crystal  space group  system  theory  remark  result
TaNb2Te6H3  Cm  -  HSE06+D3(BJ)  without LO-TO splitting  highest optical phonon frequency at Γ 1127 cm^-1
monoclinic ZnPbBiSb  Cc  -  r2SCAN  -  ΔH$_{f}$ 0.03 eV/atom
tetragonal Ru$_{4}$Zn$_{2}$SnGe  P4/mmm  -  SevenNet-l3i5 (machine-learned potential)  -  incompressibility 192 GPa
tetragonal Ag$_{2}$ZnHfTe$_{4}$  I$\bar{4}$  -  r2SCAN  -  mass density 6.278 g/cm3; ⟨d$_{NN}$⟩ 2.704 Å; unit cell dimension a 6.401 Å; c 12.52 Å; mean distance d$_{avg}$ of the 4 nearest atoms from the Hf site 2.741 Å
monoclinic Se$_{2}$S  C2  -  DD-RSH-CAM  -  theoretical minimum direct band gap 3.250 eV
monoclinic ZnCd$_{2}$C$_{3}$N$_{6}$  C2/m  +2% biaxial (010) strain at constant perpendicular cell length  DD-RSH-CAM  -  theoretical minimum direct band gap 4.544 eV
orthorhombic Ta$_{4}$Mo$_{3}$Pt  Pmmm  -  MACE-MPA-0 (machine-learned potential)  -  ΔH$_{f}$ -0.30 eV/atom
rhombohedral Pb$_{2}$Ge$_{2}$STe$_{3}$  R3m  -  PBEsol  -  ΔH$_{f}$ -0.25 eV/atom